{"formula": "Mg3CdTe4", "sg": "P-43m", "case": "interstitial Al, an ordered alloy", "xc": "r2SCAN+rVV10", "distance from the Al atom to its nearest neighbour, Mg (charge +1) [Å]": 2.98, "distance from the Al atom to its nearest neighbour, Cd (charge 0) [Å]": 2.63, "distance from the Al atom to its nearest neighbour, Cd (charge -1) [Å]": 2.52}